(101) surface of α-cristobalite SiO₂ bearing 2.4 trimethylsiloxy and 2.4 OH groups per square nanometer, Si atom (in a molecule with no bond to the surface; bonded to 3 O and C) of intact adsorbed (3-aminopropyl)triethoxysilane, surface coverage 0.61 nm⁻²; r2SCAN ΔSCF on r2SCAN+rVV10 geometries (remark: not checked against measurements; one of several forms of this termination); core-level Si 2p3/2 binding-energy shift (relative to Si bonded to 3 O and C in gaseous APTES) -0.34 eV; initial-state part of the Si 2p3/2 shift (relative to Si bonded to 3 O and C in gaseous APTES) 0.29 eV; final-state (screening) part of the Si 2p3/2 shift (relative to Si bonded to 3 O and C in gaseous APTES) -0.63 eV